{"formula": "Fm3̄m CeO₂(111) on R3̄m TlErS₂(0001)", "xc": "r2SCAN+rVV10", "W_sep [J/m²]": 0.289, "closest atomic contact across the interface [Å]": 3.16, "interface dipole potential step ΔV [eV]": 0.126}
{"formula": "Mg2 N1 Sc2", "sg": "P3̄m1", "xc": "vdW-DF-cx", "crystal density [g/cm³]": 2.73, "energy above the convex hull of competing phases [meV/atom]": 20, "total DOS at the Fermi energy [per eV per atom]": 0.92}
{"formula": "Fm3̄m NaCl(100)/Fd3̄m MgIn₂S₄(100) heterostructure", "xc": "r2SCAN+rVV10 with HSE06 band edges", "valence-band offset (NaCl minus MgIn₂S₄) [eV]": -0.742, "conduction-band offset (NaCl minus MgIn₂S₄) [eV]": 3.22}
{"formula": "Fm-3m Pd(111) on P6422 TaSi2(0001)", "xc": "r2SCAN+rVV10", "W_sep [J/m²]": 5.20, "closest atomic contact across the interface [Å]": 2.44, "contact potential Vc [eV]": 1.08}